formula; system; functional; average length of the stretching bonds [Å]; Cartesian force constant of the bonded pair projected onto the bond axis [eV/Å²]; hydrogen-bonding distance r(H···I) [Å]
SiO2(101) (α-cristobalite, 4.9 single silanols/nm²); "band of the O-H stretch of weakly hydrogen-bonded OH bonded to Si (the lower in wavenumber of 2 such; one mode per cell) at the reacting site before the step O-HfI3* + H2S → O-HfI2(SH)* + HI (earlier: HfI4 binds at O-H and loses I as HI), cell area 1.6 nm²"; r²SCAN+rVV10; 0.969; 44.8; 2.60